Simulation summary

Task: estimate the r²SCAN result for a SrGa2O4(100) slab (P21/c) (outermost layer half a layer of O, subsurface half a layer of Sr, half a layer of O and O, from the bulk band edges).
Answer: ionisation energy 5.99 eV

Task: estimate the r²SCAN result for a TmNiSi2(131) slab (Cmcm) (outermost layer Ni, subsurface Si).
Answer: mean in-plane tensile surface stress 1.3 N/m